Task: estimate the r2SCAN result for an O atom (bonded to 1 In, 1 Ga and 1 Zn; 2.78 Å from the defect) at an O vacancy holding two H (charge +2; as one H on metal and a hydroxyl; the missing O was bonded to 2 Ga and 1 Zn; nearest metals Ga at 1.6 Å, Zn at 2.7 Å, Ga at 2.8 Å, Ga at 2.8 Å and Ga at 3.1 Å) in amorphous In-Ga-Zn-O (In:Ga:Zn = 1:2:1) (remark: such values missed their lab check; a learned potential made the glass).
Answer: C_Q(¹⁷O) 3.55 MHz and EFG tensor asymmetry 0.23

Task: estimate the HSE06 on r2SCAN geometries result for an O atom (bonded to 1 Ga and 2 Zn; 3.30 Å from the defect) at an O vacancy (charge 0; the missing O was bonded to 1 Ga and 3 Zn; nearest metals Zn at 1.5 Å, Ga at 1.6 Å, Zn at 2.0 Å, Zn at 2.7 Å and Zn at 3.5 Å) in amorphous In-Ga-Zn-O (In:Ga:Zn = 1:3:6) (remark: such values missed their lab check; a learned potential made the glass).
Answer: C_Q(¹⁷O) 4.31 MHz

Q: What does HSE06 on r2SCAN geometries give for an O atom (bonded to 2 In and 2 Zn; 2.82 Å from the defect) at interstitial H (charge -1; as H on metal; nearest metals Zn at 1.7 Å, Zn at 1.8 Å, Zn at 2.8 Å, Zn at 3.1 Å and In at 3.5 Å) in amorphous ternary oxide containing indium and zinc in a mole ratio of 1 to 1 (remark: such values missed their lab check; a learned potential made the glass; usually not the lowest form at this charge)?
A: The C_Q(¹⁷O) is 3.05 MHz.

Task: estimate the LAK on r2SCAN geometries result for an O atom (bonded to 2 In and 1 Ga at 1.87 to 2.14 Å) in amorphous In-Ga-Zn-O (In:Ga:Zn = 5:1:3) (pristine, quenched model 6) (remark: such values missed their lab check; a learned potential made the glass).
Answer: C_Q(¹⁷O) 2.70 MHz

Task: estimate the r2SCAN result for an O atom (bonded to 4 In; 3.57 Å from the defect) at interstitial H (charge -1; as H on metal; nearest metals In at 1.8 Å, Ga at 2.1 Å, In at 2.7 Å, In at 2.9 Å and In at 3.3 Å) in amorphous In-Ga oxide (In:Ga = 3:1) (remark: such values missed their lab check; a learned potential made the glass; usually not the lowest form at this charge; the sign means little, as η is near 1).
Answer: C_Q(¹⁷O) 2.43 MHz and EFG tensor asymmetry 0.92

Q: What does LAK on r2SCAN geometries give for an O atom (bonded to 3 Ga; 3.33 Å from the defect) at interstitial H (charge -1; as H on metal; nearest metals Ga at 1.6 Å, Ga at 1.8 Å, Zn at 2.8 Å, Ga at 3.1 Å and In at 3.2 Å) in amorphous In-Ga-Zn-O (In:Ga:Zn = 1:4:1) (remark: such values missed their lab check; a learned potential made the glass; usually not the lowest form at this charge)?
A: The C_Q(¹⁷O) is 4.99 MHz.

Q: What does r2SCAN give for an O atom (bonded to 1 In and 3 Zn; 3.40 Å from the defect) at interstitial H (charge -1; as a hydroxyl; nearest metals Zn at 2.4 Å, Zn at 2.5 Å, Zn at 2.5 Å, Zn at 2.5 Å and In at 3.1 Å) in amorphous ternary oxide containing indium and zinc in a mole ratio of 1 to 2 (remark: such values missed their lab check; a learned potential made the glass; it may ionize in a larger cell; metals trap two of the electrons, and in HSE06 such forms are almost never as stable as charge +1; includes a lasting rearrangement of the glass)?
A: The C_Q(¹⁷O) is 1.76 MHz and the EFG tensor asymmetry is 0.83.

Q: What does HSE06 on r2SCAN geometries give for an O atom (bonded to 1 In and 2 Ga; 3.04 Å from the defect) at interstitial H (charge +1; as a hydroxyl; nearest metals Ga at 2.4 Å, Ga at 2.6 Å, Ga at 2.9 Å, Ga at 2.9 Å and In at 3.1 Å) in amorphous ternary oxide containing indium and gallium in a mole ratio of 1 to 5 (remark: such values missed their lab check; a learned potential made the glass; includes a lasting rearrangement of the glass)?
A: The C_Q(¹⁷O) is 4.76 MHz.

Q: What does HSE06 on r2SCAN geometries give for an O atom (bonded to 3 In; 3.69 Å from the defect) at an O vacancy holding one H (charge +1; as H on metal; the missing O was bonded to 3 In and 1 Zn; nearest metals In at 2.1 Å, In at 2.2 Å, Zn at 2.2 Å, In at 2.4 Å and Ga at 2.9 Å) in amorphous In-Ga-Zn-O (In:Ga:Zn = 3:1:1) (remark: such values missed their lab check; a learned potential made the glass)?
A: The C_Q(¹⁷O) is 3.11 MHz.

Q: What does r2SCAN with semicore states give for an O atom (bonded to 1 In and 2 Zn at 1.89 to 2.09 Å) in amorphous In-Ga-Zn-O (In:Ga:Zn = 1:1:4) (pristine, quenched model 5) (remark: such values missed their lab check; a learned potential made the glass)?
A: The C_Q(¹⁷O) is 2.20 MHz.

Q: What does r2SCAN give for an O atom (bonded to 1 In and 2 Ga; 3.83 Å from the defect) at an O vacancy holding one H (charge +1; as H on metal; the missing O was bonded to 2 In and 2 Ga; nearest metals Ga at 1.9 Å, Ga at 2.2 Å, In at 2.4 Å, In at 2.4 Å and Zn at 3.5 Å) in amorphous In-Ga-Zn-O (In:Ga:Zn = 2:3:1) (remark: such values missed their lab check; a learned potential made the glass)?
A: The C_Q(¹⁷O) is 5.87 MHz and the EFG tensor asymmetry is 0.45.

Q: What does r2SCAN give for an O atom (bonded to 3 Ga; 2.66 Å from the defect) (the lower in coupling of 2 such) at an O vacancy holding two H (charge 0; as two H on metals; the missing O was bonded to 3 Ga; nearest metals Ga at 1.7 Å, Ga at 1.9 Å, Ga at 2.3 Å, Ga at 3.3 Å and Ga at 3.4 Å) in amorphous ternary oxide containing gallium and zinc in a mole ratio of 5 to 1 (remark: such values missed their lab check; a learned potential made the glass)?
A: The C_Q(¹⁷O) is 4.02 MHz and the EFG tensor asymmetry is 0.43.

Q: What does LAK on r2SCAN geometries give for an O atom (bonded to 1 In and 3 Zn; 3.60 Å from the defect) at an O vacancy with one H 3.5 Å away (charge -1; as H on metal; the missing O was bonded to 1 In and 3 Zn; the metals nearest to the vacant site are Zn at 1.5 Å, Zn at 2.0 Å, Zn at 2.1 Å, In at 2.1 Å and In at 3.5 Å) in amorphous In-Zn oxide (In:Zn = 1:3) (remark: such values missed their lab check; a learned potential made the glass; it may ionize in a larger cell; metals trap two of the electrons, and in HSE06 such forms are almost never as stable as charge +1)?
A: The C_Q(¹⁷O) is 2.12 MHz.

Task: estimate the r2SCAN result for an O atom (bonded to 4 Zn; 3.17 Å from the defect) at interstitial H (charge -1; as a hydroxyl; nearest metals Zn at 2.5 Å, Ga at 2.5 Å, Zn at 2.6 Å, Zn at 2.7 Å and Zn at 3.0 Å) in amorphous Ga-Zn oxide (Ga:Zn = 1:2) (remark: such values missed their lab check; a learned potential made the glass; metals trap two of the electrons, and in HSE06 such forms are almost never as stable as charge +1; includes a lasting rearrangement of the glass).
Answer: C_Q(¹⁷O) 1.91 MHz and EFG tensor asymmetry 0.39

Q: What does LAK on r2SCAN geometries give for an O atom (bonded to 4 Zn; 3.42 Å from the defect) at interstitial H (charge -1; as a hydroxyl; nearest metals Zn at 2.6 Å, In at 2.7 Å, Ga at 2.8 Å, Zn at 2.8 Å and In at 2.8 Å) in amorphous In-Ga-Zn-O (In:Ga:Zn = 5:1:6) (remark: such values missed their lab check; a learned potential made the glass; it may ionize in a larger cell; metals trap two of the electrons, and in HSE06 such forms are almost never as stable as charge +1)?
A: The C_Q(¹⁷O) is -1.89 MHz.

Q: What does LAK on r2SCAN geometries give for an O atom (bonded to 3 In and 1 Ga; 3.12 Å from the defect) at interstitial H (charge +1; as a hydroxyl; nearest metals In at 2.3 Å, Ga at 2.4 Å, Ga at 2.7 Å, In at 3.0 Å and In at 3.2 Å) in amorphous ternary oxide containing indium and gallium in a mole ratio of 2 to 1 (remark: such values missed their lab check; a learned potential made the glass; the sign means little, as η is near 1)?
A: The C_Q(¹⁷O) is -2.26 MHz.